Simulation summary

[r2SCAN] Li5SbO4 in C2/m: mean distance from the Sb site to its 4 nearest neighbours = 2.125 Å
[r2SCAN] Sc₃Zn₄Si₄ in Immm: longest distance from Zn to its first shell of neighbours = 2.883 Å
[mBEEF] Pt₂Cu₃ in I4/mmm: volume = 12.7 Å³ per atom
[PBE0+SOC] C₄H₄TlI₃N₂ in P1̄: theoretical smallest direct gap = 3.449 eV